Task: estimate the r2SCAN+rVV10//rev-vdW-DF2 result for the elementary step *CH₃CH₂OH → *CH₃CHOH + *H on Rh(111) in the presence of 1.9 adsorbed MeCp per nm² (1.57 nm² cell) (remark: the same calculation in rev-vdW-DF2 missed its lab check on clean surfaces' barriers; any barrier to entering the layer is left out; the slab's lower magnetic state isn't used).
Answer: energy of the transition state relative to the gas-phase reactant -0.10 eV